Within DFT (r2SCAN), Zr<sub>2</sub>ON<sub>2</sub> (space group I4/mmm) is found to have a closest Zr–O contact distance of 1.96 Å and a closest Zr–N contact distance of 2.16 Å.
Within r2SCAN+rVV10, C16H16BClFeO3 (space group P-1) is found to have a density of states effective mass for electrons of 16 m0, an effective conduction band density of states (300 K) of 1.6e+21 per cm³, an energy of the next conduction band above the lowest one of 0.00 eV, a hole effective mass m<sub>p</sub>* of 30 m0, a hole DOS mass m<sub>dh</sub> of 16 m0 and a valence band effective density of states N<sub>v</sub> at 300 K of 1.6e+21 per cm³.
Within DFT (r2SCAN), Sc<sub>5</sub>GeSe<sub>5</sub> (space group C2/m) is found to have an average volume of scandium atoms by Bader partitioning of 11.1 Å³, an average volume of germanium atoms by Bader partitioning of 30.5 Å³ and an average volume of selenium atoms by Bader partitioning of 31.4 Å³.
Ag<sub>5</sub>(SeO<sub>4</sub>)F<sub>2</sub> (space group Amm2) was studied in DFT (r2SCAN), where its real part of the dielectric constant at a wavelength of 633 nm equals 1.5 and its imaginary part of the dielectric function at 633 nm equals 0.78.
Within DFT (r2SCAN), IrIn<sub>2</sub>Ga (space group I4<sub>1</sub>/amd) is found to have a magnitude of the Ga quadrupole coupling constant of 113 MHz and a highest NQR transition frequency for Ga of 56.6 MHz.
Within r2SCAN+U, LaBiZnFeO6 (space group Pc) is found to have a C<sub>44</sub> of 27.0 GPa, a C<sub>55</sub> of 52.2 GPa, a C<sub>66</sub> of 54.6 GPa, a C<sub>15</sub> of -3.6 GPa, a C<sub>25</sub> of 0.0 GPa and a C<sub>35</sub> of 15.1 GPa.
Within r2SCAN+rVV10, C<sub>17</sub>H<sub>17</sub>ClO<sub>4</sub> (space group P-1) is found to have an E(VB) − E(VB−1) of 0.00 eV.
Within r2SCAN+rVV10, TlYS<sub>2</sub> (space group R-3m) is found to have a C<sub>11</sub> of 96.4 GPa, a C<sub>12</sub> of 27.4 GPa, a C<sub>13</sub> of 33.6 GPa, a C<sub>33</sub> of 91.2 GPa, a C<sub>44</sub> of 30.5 GPa and a C<sub>14</sub> of 11.5 GPa.